DFT results

hybrid DFT (HSE06) run on Sr3HfMn2O9 (P-3m1) finished: net spin moment = 0.00 Bohr magnetons per atom
MGGAC run on C10H12O8 (P-1, no. 2), external pressure of 1.5 GPa (remark: doubtful) finished: directional harmonic mean hole mass ⟨1/mh*⟩⁻¹ = 4.944 mₑ
hybrid DFT (HSE06) run on rock-salt gallium telluride, -0.5% uniaxial strain parallel to [110] finished: calculated band gap Eg = 0.00 eV [observed: unstrained GaTe (layered, C2/m): band gap = 1.8 eV (0 K)]
r2SCAN+D3(BJ) run on Nb2WS4Te2 (P3m1, no. 156) (remark: doubtful: it includes the strain energy of another functional's geometry) finished: formation enthalpy = -0.87 eV per atom
r2SCAN+rVV10 run on Sn3HfS3Se5 (P3m1, no. 156), (0001) plane strained biaxially by +2%, remaining dimensions unchanged finished: mean nearest-neighbor separation = 2.660 Å, shortest bond length from S to its first coordination sphere = 2.572 Å, d_max from S to its first coordination shell = 2.626 Å
AFQMC run on Sr2AsCl (R-3m, no. 166) finished: E_coh = 3.816 eV per atom
DFT (PBEsol) run on RuCoPtAl (F-43m, no. 216) finished: lattice constant a = 5.971 Å, density ρ = 11.92 g/cm3, mean nearest-neighbor separation = 2.585 Å
HSEsol run on CoSc2O (R-3m, no. 166), -2% uniaxial strain parallel to [0001] finished: average DOS within approximately ±0.2 eV of the Fermi level = 0.429 states/eV per atom, ⟨vF⟩ = 4.806 10⁵ m/s, strain-induced change in total energy = 3.750 meV atom⁻¹, uniaxial stress (tension positive) = -4.386 GPa
hybrid DFT (HSE06) run on CdNiO2 (Pmmm, no. 47) finished: mean atomic volume = 11.3 Å³/atom
DFT (r2SCAN) run on Fe2PdAlC (P4/mmm, no. 123) (remark: doubtful) finished: Voigt–Reuss–Hill shear modulus = 65.63 GPa, E_Hill = 174.5 GPa, elastic stiffness constant C11 = 294.2 GPa, elastic stiffness constant C12 = 149.7 GPa, elastic stiffness constant C13 = 81.09 GPa, elastic stiffness constant C33 = 324.4 GPa
DFT (PBEsol) run on ordered MgMn2Se2Te0.5S0.5 (Cm, no. 8) (remark: doubtful: the gap is so narrow that the bands may be inverted) finished: electron band mass = 1.81 mₑ
PET-OMat-S (machine-learned potential) run on Cr8N (P4_2/mnm, no. 136), lattice fixed to that of V8N finished: Voigt–Reuss–Hill shear modulus = 90.79 GPa, E_Hill = 232.4 GPa, elastic stiffness constant C11 = 311.3 GPa, elastic stiffness constant C12 = 146.6 GPa, elastic stiffness constant C13 = 97.28 GPa, elastic stiffness constant C33 = 287.8 GPa
DFT (PBEsol) run on Sc6TeSe4 (C2/m, no. 12) finished: calculated band gap Eg = 0.00 eV
TM run on KCN (R3m) finished: mean atomic volume = 18.4 Å³/atom
DFT (r2SCAN) run on ZrNiGa (P-62m), on the lattice of TiNiGa finished: mean nearest-neighbor separation = 2.468 Å, average distance from the Zr site to its 13 nearest neighbors = 2.786 Å
PBEsol+SOC run on yttrium fluoride (YF3) (P6_3/mmc, no. 194) finished: calculated lowest direct bandgap = 7.574 eV